First-principles data

Task: estimate the DFT (PBE) result for orthorhombic MnLi2Cl4 (Fmmm) ((001)-plane biaxial strain: -1.5%).
Answer: calculated band gap 2.44 eV

Task: estimate the DFT (PBEsol) result for ZrWMo (Imma) (+1% biaxial strain in the (001) plane, other dimensions held).
Answer: calculated band gap 0.00 eV